Simulation summary

With PBEsol on r2SCAN geometries, we obtain for O on N's site (4.2 Å into the electrode from the electrode's outer plane against the amorphous HfO2; nearest its centre are O at 0.0 Å, Ti at 2.1 Å and Ti at 2.2 Å) in a stack of MIM capacitor with TiN(001) electrodes, amorphous HfO2 and amorphous SiO2 dielectrics and 1.7 added O per nm² (remark: atoms' shifts narrowly missed their lab check; one small model of the interface) a defect-induced Ti 2p core-level binding-energy shift without final-state effects, for an individual atom 2.1 Å from the defect centre of 0.06 eV, an initial-state contribution to the defect-induced Ti 2p binding-energy shift ΔE_B, averaged over 4 atoms 2.2 Å from the defect center (algebraically lower of 2 distinct shifts at that distance) of 0.02 eV, an initial-state Ti 2p BE shift due to the defect for the atom with the higher of 2 distinct values 2.2 Å from its center of 0.07 eV and an average initial-state N 1s BE shift due to the defect for 10 atoms 3.0 Å from its center of 0.06 eV.
Calculations on Al on N's site (in the electrode's outer plane; nearest its centre are Al at 0.0 Å, O at 1.8 Å and N at 2.0 Å) in a stack of monoclinic HfO2(010) sandwiched between TiN(001) electrodes with an excess of 7.5 O atoms/nm² with PBEsol on r2SCAN geometries (remark: atoms' shifts narrowly missed their lab check; one small model of the interface; includes a wider rearrangement of the stack; atoms move off their sites) yield a defect-induced Ti 2p core-level binding-energy shift without final-state effects, for an individual atom 2.8 Å from the defect centre of 0.03 eV, a defect-induced Ti 2p core-level binding-energy shift without final-state effects, for an individual atom 2.9 Å from the defect centre of -0.43 eV, an average initial-state Ti 2p BE shift due to the defect for 2 atoms 3.0 Å from its center of -0.11 eV, a defect-induced Ti 2p core-level binding-energy shift without final-state effects, for an individual atom 3.1 Å from the defect centre of -0.81 eV, a defect-induced chemical shift of the titanium 2p binding energy (initial state, one atom, lower-valued of 2 environments at 3.2 Å from the defect centre) of -0.62 eV and an initial-state Ti 2p BE shift due to the defect for the atom with the higher of 2 distinct values 3.2 Å from its center of -0.18 eV.
Calculations on Al on Ti's site (in the electrode's outer plane that the polarization points towards; nearest its centre are Al at 0.0 Å, N at 2.0 Å and N at 2.3 Å) in a stack of TiN(111)/orthorhombic Hf0.5Zr0.5O2/TiN(111) stack with PBEsol on r2SCAN geometries (remark: atoms' shifts narrowly missed their lab check; one small model of the interface; includes a wider rearrangement of the stack; atoms move off their sites; the stack's own moments are left out) yield an initial-state Ti 2p BE shift due to the defect for the atom with the higher of 2 distinct values 3.0 Å from its center of 0.02 eV, a defect-induced Zr 3d core-level binding-energy shift without final-state effects, for an individual atom 3.0 Å from the defect centre of 0.14 eV, an initial-state Ti 2p core-level shift (CLS) in binding energy due to the defect for a single atom at 3.1 Å from its centre (3rd highest in value of 3 inequivalent sites there) of -0.15 eV, an initial-state ΔBE(Ti 2p) due to the defect (single atom, 2nd highest ΔBE of 3 site types 3.1 Å from defect center) of -0.04 eV, an initial-state Ti 2p BE shift due to the defect for the atom with the highest of 3 distinct values 3.1 Å from its center of 0.07 eV and a defect-induced Zr 3d core-level binding-energy shift without final-state effects, for an individual atom 3.1 Å from the defect centre of -0.28 eV.